Q: What does rVV10 give for GaBrI2 (space group P-1) (remark: doubtful)?
A: The mh* (harmonic average over directions) is 0.963 m_0.

Q: What does rVV10 give for Al4S4IClBr2 (space group P1) (remark: doubtful)?
A: The electron effective mass m* is 0.52 m_0.

Task: estimate the HSE06 result for Ge3Si6C (space group R3m).
Answer: E_form 0.25 eV atom⁻¹

Q: What does HSE06 give for FeHfSb2 (space group P-3m1)?
A: The density of states N(E) averaged over approximately EF ± 0.4 eV is 0.292 states/eV per atom.

Task: estimate the SevenNet-l3i5+D3(BJ) (machine-learned potential) result for Sr2Ca4TeSe5 (space group C2).
Answer: mean atomic volume 27.9 Å³/atom

Q: What does r2SCAN give for HfPtSi (space group Pnma) (remark: without LO-TO splitting)?
A: The highest-frequency Γ mode without LO–TO splitting is 398 1/cm.

Task: estimate the r2SCAN result for HfNi2P2 (space group P-3m1).
Answer: compression modulus 177 GPa

Task: estimate the mBEEF result for TiMnRhSn (space group F-43m) (on the lattice of TiMnCoSn).
Answer: net magnetization 0.00 Bohr magnetons per atom